Calculated properties

formula  system  method  remark  result
amorphous HfO2 surface with an OH density of 6.7 nm⁻²  reaction FC6H4NH2* → FC6H4NH2 at a full inhibitor layer of FC6H4NH2 (bound by FC6H4NH2 + OH* → C6H5NF* + H2O; 3.3 per nm²), 1.19 nm² supercell  transition-state theory on ωB97M-V//r2SCAN+rVV10  r2SCAN+rVV10 missed its lab check on layers' densities and losses; one patch of a glass that a learned potential made; the saddle may be that of another motion  Arrhenius activation energy for the forward reaction (250 °C) 0.45 eV; log10 of the forward rate constant in s⁻¹ at 250 °C 9.0; base-10 logarithm of the reverse rate coefficient in s⁻¹ at 250 °C 8.9
Ru(10-10) (clean surface)  reaction C5H14NSi* → CH2* + C4H12NSi* at a full inhibitor layer of (dimethylamino)trimethylsilane (bound by SiMe3(NMe2) → SiC5H14N* + ½ H2; 2.2 per nm²), 0.92 nm² supercell  transition-state theory on r2SCAN+rVV10  this method missed its lab check on layers' densities and losses; r2SCAN+rVV10's magnetism here may be an artefact; with estimated vibrations  Arrhenius activation energy for the forward reaction (250 °C) 0.27 eV; decadic logarithm of the prefactor k_0 (in s⁻¹) for the forward step at 250 °C 12.5; log10 of the forward rate constant in s⁻¹ at 250 °C 9.9; log₁₀ of the forward reaction rate per surface site (s⁻¹) at 250 °C, back reaction ignored 9.9
clean (111) face of CoSi2 exposing a Si-Co-Si triple layer  reaction C5H14NSi* → CH3* + C4H11NSi* at a full inhibitor layer of (dimethylamino)trimethylsilane (bound by SiMe3(NMe2) → SiC5H14N* + H*; 2.7 per nm²), 1.10 nm² supercell  transition-state theory on optB88-vdW//r2SCAN+rVV10  r2SCAN+rVV10 missed its lab check on layers' densities and losses; with estimated vibrations  Arrhenius activation energy for the forward reaction (250 °C) 2.60 eV; log10 of the forward rate constant in s⁻¹ at 250 °C -12.1
bare Pt(111)  reaction C4H9S* → C4H8 + SH* at a full inhibitor layer of butanethiol (bound by BuSH → C4H9S* + ½ H2; 5.4 per nm²), 1.67 nm² cell  transition-state theory on optB88-vdW//r2SCAN+rVV10  r2SCAN+rVV10 missed its lab check on layers' densities and losses; a higher saddle may lie on the way; the reference surface relaxed to a lower form; with estimated vibrations  Arrhenius activation energy for the forward reaction (250 °C) 1.58 eV; log10 of the forward rate constant in s⁻¹ at 250 °C -2.3
TiN (100), bare  reaction C2H5S2* → C2H4 + HS* + S* at a full inhibitor layer of 1,2-ethanedithiol (bound by ethanedithiol → C2H5S2* + ½ H2; 3.4 per nm²), 1.78 nm² supercell  transition-state theory on optB88-vdW//r2SCAN+rVV10  r2SCAN+rVV10 missed its lab check on layers' densities and losses; a structure isn't fully relaxed; the reference surface relaxed to a lower form; with estimated vibrations  Arrhenius activation energy for the forward reaction (250 °C) 1.50 eV; log10 of the forward rate constant in s⁻¹ at 250 °C 0.2; log₁₀ of the forward reaction rate per surface site (s⁻¹) at 250 °C, back reaction ignored 0.2
Cu(111) (clean surface)  reaction C7H5O2* → C7H5O* + O* at a full inhibitor layer of benzoic acid (bound by PhCOOH → C7H5O2* + ½ H2; 5.4 per nm²), 1.48 nm² supercell  transition-state theory on rev-vdW-DF2//r2SCAN+rVV10  r2SCAN+rVV10 missed its lab check on layers' densities and losses; other bonds change too; with estimated vibrations  Arrhenius activation energy for the forward reaction (250 °C) 2.30 eV; log10 of the forward rate constant in s⁻¹ at 250 °C -8.9; log₁₀ of the forward reaction rate per surface site (s⁻¹) at 250 °C, back reaction ignored -8.9
amorphous Si3N4 surface with 4.3 NH2 nm⁻² and 4.3 NH nm⁻²  reaction C9H22NO3Si* → C9H20O3Si + NH2* at a full inhibitor layer of (3-aminopropyl)triethoxysilane (bound by APTES → SiC9H22NO3* + H*; 1.7 per nm²), 1.16 nm² supercell  transition-state theory on ωB97M-V//r2SCAN+rVV10  r2SCAN+rVV10 missed its lab check on layers' densities and losses; its edge-sharing tetrahedra may be unusually reactive; one patch of a glass that a learned potential made; the slab has a lower form  Arrhenius activation energy for the forward reaction (250 °C) 2.89 eV; log10 of the forward rate constant in s⁻¹ at 250 °C -15.4; base-10 logarithm of the reverse rate coefficient in s⁻¹ at 250 °C -12.2; Arrhenius activation energy of the gaseous product's desorption step, 250 °C 1.22 eV; log10 k_des (k_des in s⁻¹) for the gaseous product at 250 °C 8.0
a-WO3 with 4.1 OH/nm² (W native oxide model)  reaction C5H13O3Si* + H* → C5H14O3Si at a full inhibitor layer of trimethoxy(propyl)silane (bound by Si(nPr)(OMe)3 + H* → SiC5H13O2* + CH4O; 2.0 per nm²), 1.46 nm² supercell  transition-state theory on HSE06-D3(BJ)//r2SCAN+rVV10  r2SCAN+rVV10 missed its lab check on layers' densities and losses; one patch of a glass that a learned potential made; the reference surface relaxed to a lower form  Arrhenius activation energy for the forward reaction (250 °C) 1.78 eV; log10 of the forward rate constant in s⁻¹ at 250 °C -4.5; base-10 logarithm of the reverse rate coefficient in s⁻¹ at 250 °C 0.4
W(110) (clean surface)  reaction C3H7O* → C3H6 + OH* at a full inhibitor layer of isopropanol (bound by iPrOH → C3H7O* + ½ H2; 4.0 per nm²), 1.48 nm² supercell  transition-state theory on optB88-vdW//r2SCAN+rVV10  r2SCAN+rVV10 missed its lab check on layers' densities and losses; with estimated vibrations  Arrhenius activation energy for the forward reaction (250 °C) 0.97 eV; log10 of the forward rate constant in s⁻¹ at 250 °C 4.1; base-10 logarithm of the reverse rate coefficient in s⁻¹ at 250 °C 7.6; log10 k_des (k_des in s⁻¹) for the gaseous product at 250 °C 12.8
Mo(110) (clean surface)  reaction C5H15N2Si* → CH3* + C4H12N2Si* at a full inhibitor layer of tris(dimethylamino)(methyl)silane (bound by SiMe(NMe2)3 → SiC5H15N2* + C2H6N*; 1.3 per nm²), 1.54 nm² supercell  transition-state theory on rev-vdW-DF2//r2SCAN+rVV10  r2SCAN+rVV10 missed its lab check on layers' densities and losses; a higher saddle may lie on the way; with estimated vibrations  Arrhenius activation energy for the forward reaction (250 °C) 0.75 eV; log10 of the forward rate constant in s⁻¹ at 250 °C 5.4; log₁₀ of the forward reaction rate per surface site (s⁻¹) at 250 °C, back reaction ignored 5.4
hydroxylated hexagonal La2O3(0001), with 10.0 OH per nm²  reaction C4H9S* + H* → BuSH at a full inhibitor layer of butanethiol (bound by BuSH + OH* → C4H9S* + H2O; 5.8 per nm²), 1.20 nm² cell  transition-state theory on rev-vdW-DF2//r2SCAN+rVV10  r2SCAN+rVV10 missed its lab check on layers' densities and losses; the slab has a lower form; the surface has many forms, and lower ones may exist  Arrhenius activation energy for the forward reaction (250 °C) 0.56 eV; log10 of the forward rate constant in s⁻¹ at 250 °C 7.4; base-10 logarithm of the reverse rate coefficient in s⁻¹ at 250 °C 11.9; Arrhenius activation energy of the gaseous product's desorption step, 250 °C 0.59 eV; log10 k_des (k_des in s⁻¹) for the gaseous product at 250 °C 12.2
Rh(111) (clean surface)  reaction C5H14NSi* → CH2* + C4H12NSi* at a full inhibitor layer of (dimethylamino)trimethylsilane (bound by SiMe3(NMe2) → SiC5H14N* + ½ H2; 2.0 per nm²), 0.99 nm² supercell  transition-state theory on rev-vdW-DF2//r2SCAN+rVV10  r2SCAN+rVV10 missed its lab check on layers' densities and losses; its electronic state is in doubt; r2SCAN+rVV10's magnetism here may be an artefact; with estimated vibrations  Arrhenius activation energy for the forward reaction (250 °C) 0.20 eV; log10 of the forward rate constant in s⁻¹ at 250 °C 11.0; log₁₀ of the forward reaction rate per surface site (s⁻¹) at 250 °C, back reaction ignored 11.0